DFT results

* Ge3Sb2S6 [R3m]: rVV10 V/N 24 Å3/atom
* SnAl₂ZnP₄ [I4̄2m]: PET-OMAD-S (machine-learned potential) min. optical phonon freq. at Γ (imag. as negative) 95.34 1/cm
* AlZnTi₄N₂ [P6̄m2]: LDA formation energy per atom -1.5 eV atom⁻¹
* Sn2S3Te [P-3m1], -0.5% biaxial strain in the (0001) plane: SevenNet-0+D3(BJ) (machine-learned potential) (remark: without LO-TO splitting) top zone-centre optical mode 267 1/cm